β-Si₃N₄, oxygen substituting for nitrogen (ON), N site at Wyckoff 2c (3-fold axis), q = -1, without phonon–carrier scattering, defect density 1e20 cm⁻³, orientational average; PBEsol (partly with r²SCAN force constants) + T-matrix and Boltzmann transport (remark: the same calculation in r2SCAN missed its lab check on dopants that give free carriers; the defect's scattering is probably a little low; this method makes the pure crystal's conductivity far too high; a defect's relative effect may be much too large); relative reduction in κph (300 K): 44 %
cubic BAs (F-43m), interstitial Cr, neutral, 1e20 defects/cm³; HSE06 (partly with r²SCAN force constants) + T-matrix and Boltzmann transport (remark: the same calculation in r2SCAN missed its lab check; from a small supercell, whose images affect the defect strongly); relative reduction in κph (300 K): 92 %; increase in thermal resistivity at 300 K: 7.4 m K/kW